At the RPBE level, the (111) surface of Ti2C (Fd-3m) (slab: large) shows a Cl adsorption energy (RPBE) of -2.85 eV.
According to DFT-HSE06, TlLuTe2 (R-3m) has a calculated direct band gap of 2.07 eV.
According to r2SCAN+rVV10, the (010) surface of CsYHgS3 (Cmcm) (atoms: as cut) has a depth of the valence band maximum below the vacuum level in semilocal DFT of 3.05 eV and an electron affinity Eea calculated with a semilocal XC functional of 0.57 eV.
At the DD-r2SCANH with spin-orbit coupling level, Cd2ZnO3 (Imm2) shows a calculated energy band gap of 1.2 eV.
According to DFT-r2SCAN, the (001) face of CsCr5S8 (C2/m) has a CO adsorption energy (r2SCAN) of -1.01 eV.
According to DFT-HSE06, ZnGeTeO6 (P312) has a calculated energy band gap of 4.0 eV.
According to r2SCAN+rVV10, Mg2NCl (R-3m) (remark: no self-trapped carrier was found) has a self-trapping energy EST of a hole of 0.00 eV.
According to DFT-r2SCAN, the (010) face of Sc4ZrN5 (Immm) (remark: on (010), N next to Sc, H to N and Sc) has a r²SCAN barrier height ΔE‡ for dissociating adsorbed NH3 of 0.60 eV and an ETS for NH3 dissociation in r2SCAN of -0.07 eV.
At the DFT-r2SCAN level, the (010) surface of La2Ni3 (Cmce) (no spin) shows a work function Φ of 2.6 eV.
Experimentally, HfCr2 (C14, P63/mmc) has a density of 10.2 g/cm³. According to DFT-PBEsol, C15 HfCr2 has a mass density of 10.91 g/cm³, an energy relative to competing phases of -88 meV per atom and a DOS(EF) of 0.55 per eV per atom.
At the DFT-r2SCAN level, TiNb2C2 (C2/c) shows a modulus of rigidity of 100 GPa and a Young modulus of 259 GPa.
At the r2SCAN+rVV10 level, the (112) face of CoIn3Al8Sb12 (P1) shows a γ_surf of 0.8 J/m^2.